{"formula": "NaLiBe2As2", "sg": "#164", "xc": "PET-OMat-S (machine-learned potential)", "lowest zone-center optical phonon frequency (negative if imaginary) [cm^-1]": 70.90}
{"formula": "NiPbO3", "sg": "#161", "xc": "PET-OMat-S (machine-learned potential)", "remark": "doubtful: it relaxed to a cell whose proportions differ from the given one's by over 8%", "lowest zone-center optical phonon frequency (negative if imaginary) [cm^-1]": 115.3}
{"formula": "Al2VAsO8", "sg": "#216", "xc": "PBEsol", "effective mass of electrons [mₑ]": 0.42}
{"formula": "KLuSe2", "sg": "#164", "case": "under biaxial strain of -2% in the (10-10) plane", "xc": "PET-MAD-S 1.6 (machine-learned potential)", "mean atomic volume [A^3/atom]": 27.4}
{"formula": "ScZrTi2As2", "sg": "#107", "case": "in the ScZrTi2Sb2 lattice", "xc": "r²SCAN", "N(E) within ~0.2 eV of EF [states/eV per atom]": 0.800}
{"formula": "LaYInGa", "sg": "#99", "xc": "rSCAN", "E_f [eV/atom]": -0.64}
{"formula": "Rb3ClBr2", "sg": "#164", "case": "in the Cs3ClBr2 lattice", "xc": "PBEsol", "lowest zone-center optical phonon frequency (negative if imaginary) [cm^-1]": 31.13}
{"formula": "GaBrI2", "sg": "#2", "xc": "LDA", "remark": "without LO-TO splitting", "highest-frequency Γ mode without LO–TO splitting [cm^-1]": 291}
{"formula": "ScRuGe", "sg": "#189", "xc": "LDA", "remark": "doubtful: it includes the strain energy of another functional's geometry", "E_f [eV/atom]": -0.82}
{"formula": "NaLiRb2S2", "sg": "#5", "xc": "PBEsol", "E_f [eV/atom]": -0.97}
{"formula": "Sc7In", "sg": "#225", "xc": "AM05", "E_f [eV/atom]": -0.10}
{"formula": "RbKLiAs", "sg": "#11", "xc": "PBEsol", "remark": "doubtful", "static dielectric constant ε0": 13.0}
{"formula": "Ba2AuO2Cl", "sg": "#166", "xc": "LDA+U", "mean atomic volume [A^3/atom]": 24.1}
{"formula": "KIF6", "sg": "#148", "xc": "PBEsol", "Debye characteristic temperature from elastic data [K]": 166.2}
{"formula": "Sr2CaSnTe2Se2", "sg": "#10", "xc": "WC", "E_f [eV/atom]": -1.44}
{"formula": "Ge2ZrTiO8", "sg": "#35", "xc": "PET-OMAD-S (machine-learned potential)", "mean atomic volume [A^3/atom]": 10.5}
{"formula": "Mg2CdHgTe4", "sg": "#156", "xc": "HSE06", "a [Å]": 4.610, "c lattice constant [Å]": 15.03, "density [g/cm³]": 5.234, "mean nearest-neighbor separation [Å]": 2.817, "minimum distance from Te to its nearest neighbors [Å]": 2.806, "first-shell Te bond distance (max.) [Å]": 2.849}
{"formula": "Ca2CrMoO8", "sg": "#119", "xc": "HSE06", "calculated VBM–CBM gap [eV]": 4.07}
{"formula": "Ba2InO4", "sg": "#139", "xc": "LDA", "N(E) within ~0.2 eV of EF [states/eV per atom]": 0.915}
{"formula": "Na2LiRhH6", "sg": "#164", "case": "under biaxial strain of -0.8% in the (0001) plane", "xc": "HSE06", "mean atomic volume [A^3/atom]": 11.4}
{"formula": "Ge3Bi2S6", "sg": "#160", "xc": "LDA", "mean atomic volume [A^3/atom]": 20.9}
{"formula": "Al3NPAs", "sg": "#44", "xc": "PET-OMat-S (machine-learned potential)", "Voigt–Reuss–Hill shear modulus [GPa]": 54.55, "VRH-averaged elastic modulus E [GPa]": 137.2, "ν_VRH": 0.258, "estimated Vickers hardness (empirical correlation) [GPa]": 8.237, "longitudinal sound speed in the polycrystalline material [km s⁻¹]": 7.245, "transverse wave speed cT in a polycrystalline solid [km s⁻¹]": 4.138}
{"formula": "Hf4Ti4BiAsSb2", "sg": "#38", "xc": "PET-OMAD-S (machine-learned potential)", "E_f [eV/atom]": -0.53}
{"formula": "Ta2WNb", "sg": "#216", "xc": "PET-OMAD-S (machine-learned potential)", "mean atomic volume [A^3/atom]": 17.0}